Computed values

| compound | case | functional | remark | result |
|---|---|---|---|---|
| reaction Ru(C2H5)(Cp)* → Ru(C2H5)* + (Cp)* on Ru(10-15) | - | optB88-vdW//rev-vdW-DF2 | this method puts whole depositions too far uphill | energy change of the surface reaction, each species adsorbed on its own -0.35 eV |
| bare amorphous InGaZnO4 substrate | intact adsorbed HfCp(NMe2)3, coverage 0.86 per nm² | r²SCAN on r²SCAN+rVV10 geometries | one small patch, and a learned potential made the glass | E_vac(with adsorbate) − E_vac(without adsorbate) -1.33 eV |